First-principles data

| compound | space group | functional | result |
|---|---|---|---|
| CsCl-type YIr | - | PBEsol | electron-phonon resistivity at 300 K 5.9 μΩ cm |
| ScIn3N4 | P-43m | RPA@r²SCAN | ΔHf -0.44 eV per atom |